Formula	Symmetry	Functional	Result
Cu2NiSnS4 (copper nickel tin sulfide)	#1	r²SCAN	nearest neighbours (Ni–S) 2.25 Å; nearest neighbours (Cu–S) 2.28 Å; nearest neighbours (Sn–S) 2.43 Å
BaPd2GeSb	P4/nmm	r²SCAN	electrons per atom (filled shells, Ge 4p) 2.9; band centre from the Fermi level (filled shells, Ge 4p) -2.58 eV; electrons per atom (filled shells, Sb 5s) 1.7; band centre from the Fermi level (filled shells, Sb 5s) -9.58 eV; electrons per atom (filled shells, Sb 5p) 3.8; band centre from the Fermi level (filled shells, Sb 5p) -2.99 eV
Ba2PbUO6	#225	r2SCAN+SOC	valence spin splitting 0.00 meV; valence spin splitting coefficient α 0.00 eV Å; conduction spin splitting 0.00 meV; conduction spin splitting coefficient α 0.00 eV Å
K4Tm3ScSe8	#166	r2SCAN+rVV10 shifted to the HSE06 gap	refractive index at long wavelengths 2.31; electronic permittivity 5.32; refractive index at 589 nm 2.46; birefringence at long wavelengths 0.132; birefringence at 589 nm 0.189; onset of direct absorption at 1 per μm 3.02 eV